Calculated properties

* LiInF3, (001) film, about 13 Å thick (on the ordered crystal's own axes): DFT-PBEsol a-axis length 4.989 Å, length of lattice vector b 5.385 Å, mean nearest-neighbour distance 1.946 Å, thickness d from the bottommost to the topmost atom 12.32 Å
* Sr8SnPbO12 (R-3): hybrid DFT (HSE06) theoretical band gap Eg 3.8 eV
* potassium copper telluride KCuTe, (11-20) surface slab, about 11 Å thick (on the ordered crystal's own axes): DFT (r2SCAN) EA 2.4 eV
* Zr5Sb3Se (#193), V_Sb[0] center, 36-atom cell, from the pure elements: PET-OMAD-S (machine-learned potential) formation energy 3.1 eV
* Pt2AuAg8 (C2/m), (100) surface, 14.0 Å film: PET-OMat-S (machine-learned potential) surface formation energy 1.3 J m-2
* BaPbTaNbO6 (#139): DFT (r2SCAN) E_form -2.7 eV atom⁻¹
* Zr-Ti-Ga compound Zr2TiGa2 (#127), (101) facet, 9.9 Å film: DFT-PBEsol mean nearest-neighbour distance 2.653 Å, vertical distance between the film's topmost and bottommost nuclei 8.796 Å, minimum distance between any two atoms 2.511 Å
* barium strontium sulfide Ba2SrS3 (#164): PET-MAD-S 1.6 (machine-learned potential) (remark: without LO-TO splitting) top zone-centre optical mode 258 cm-1
* barium nickel phosphide BaNi2P3 (#14): PET-OMat-S (machine-learned potential) volume per atom 20 A^3/atom
* YSc2In3N6 (P4/mmm): hybrid DFT (HSE06) theoretical largest gap near EF 1.385 eV, theoretical HOMO-LUMO energy gap ΔEHL 1.385 eV
* sodium thulium sulfide NaTmS2 (#166): DFT (r2SCAN) E_form -2.0 eV atom⁻¹
* Na2SnGeF4Br2 (Pm): DFT (r2SCAN) (remark: doubtful: the cell and its end members may not have kept one structure) ΔE_mix vs. P21/m NaSnF2Br and P21/m NaGeF2Br 2.297 meV per atom